Crystal; System; Method; Remark; Total electron-impact ionization cross section at 10 eV [Å²]; Total electron-impact ionization cross section at 12 eV [Å²]; Total electron-impact ionization cross section at 15 eV [Å²]; Total electron-impact ionization cross section at 20 eV [Å²]; Total electron-impact ionization cross section at 30 eV [Å²]; Total electron-impact ionization cross section at 50 eV [Å²]
gaseous HfCp2Cl2; name: dichlorobis(cyclopentadienyl)hafnium; binary-encounter-Bethe (BEB) theory on G0W0 levels//ωB97X-D3(BJ); not checked against measurements; 0.462; 2.29; 6.71; 14.6; 25.5; 33.9
gaseous Zr(OMe)4(CO); name: carbonyltetramethoxozirconium; binary-encounter-Bethe (BEB) theory on G0W0 levels//ωB97X-D3(BJ); not checked against measurements; 0.0364; 1.17; 3.32; 9.00; 17.5; 25.1